Ti4Al3 intermetallic [P6/mmm], uniaxially strained by +2% along [11-20], zero transverse strain; HSE06 hybrid DFT; DOS near E_F (about ±0.2 eV) 0.397 states/eV per atom; strain energy 5.315 meV per atom; uniaxial stress (+ tensile, − compressive) 5.135 GPa
CaNi2As2 (calcium nickel arsenide) [P4/nmm], biaxially strained by -3% in the (001) plane; GGA-PBEsol (remark: doubtful: the k-mesh, or the interpolation on it, may be too coarse); DOS near E_F (about ±0.2 eV) 0.563 states/eV per atom
Sc4Pt3Zn [P4/mmm]; r2SCAN meta-GGA; DOS near E_F (about ±0.2 eV) 0.479 states/eV per atom
2H-NbSe2 [P63/mmc], uniaxially strained by +4.5% along [1-100], zero transverse strain; optB88-vdW; DOS near E_F (about ±0.2 eV) 1.043 states/eV per atom; strain energy 18.55 meV per atom; uniaxial stress (+ tensile, − compressive) 5.559 GPa
Ag8Ni intermetallic [I4/mmm], at the lattice parameters of Pt8Ni; WC; DOS near E_F (about ±0.2 eV) 0.310 states/eV per atom
NiAuAl4 [P3m1], on the lattice of NiCuAl4; r2SCAN meta-GGA (remark: doubtful); DOS near E_F (about ±0.2 eV) 0.281 states/eV per atom
Fe6Al2O (iron aluminum oxide) [Fm-3m], parallel (FM) spin order; DFT-LDA; DOS near E_F (about ±0.2 eV) 1.399 states/eV per atom; spin polarisation in the vicinity of the Fermi level -43.62 %; maximum local spin moment 0.843 μB
Sc4PdPt2Ga [R-3m], +1.5% uniaxial strain along [0001]; DFT-LDA; DOS near E_F (about ±0.2 eV) 0.616 states/eV per atom
MoCr3B4 (molybdenum chromium boride) [Pm]; GGA-PBEsol; DOS near E_F (about ±0.2 eV) 0.763 states/eV per atom
Ti3Ag2 [I4/mmm]; HISS; DOS near E_F (about ±0.2 eV) 0.713 states/eV per atom
CuSnBi [R-3m], at 6 GPa; HISS (remark: doubtful); DOS near E_F (about ±0.2 eV) 0.283 states/eV per atom
TiNb4Mo intermetallic [F-43m], at the lattice parameters of TiV4Mo; TPSS; DOS near E_F (about ±0.2 eV) 0.712 states/eV per atom
Mn4GaAlN2 (manganese gallium aluminum nitride) [P-6m2]; optPBE-vdW; DOS near E_F (about ±0.2 eV) 0.701 states/eV per atom; spin polarisation in the vicinity of the Fermi level -27.52 %; maximum local spin moment 1.747 μB
Zr3Pd4In2 intermetallic [P-3m1], external pressure of 3 GPa; HSE06 hybrid DFT; DOS near E_F (about ±0.2 eV) 0.365 states/eV per atom
Ti2TaC [P63/mmc], at 15 GPa; HSE03; DOS near E_F (about ±0.2 eV) 0.661 states/eV per atom
Co2Ga3 intermetallic [P-3m1], uniaxially strained by +2% along [0001], zero transverse strain; rev-vdW-DF2; DOS near E_F (about ±0.2 eV) 0.847 states/eV per atom